Computed values

crystal, space group, system, theory, theoretical band gap Eg [eV]
boron phosphate (BPO4), I-4, under an applied pressure of 15 GPa, PBEsol, 7.70
InAuSb2, P3m1, on the lattice of InGaSb2, PW91, 0.00
Sr3HfTiO7, I4mm, -1.2% biaxial strain in the (001) plane, PBE0, 4.16
La2MgO4, I4/mmm, under uniaxial strain of +0.8% in the [110] direction, PBE+rVV10L, 2.46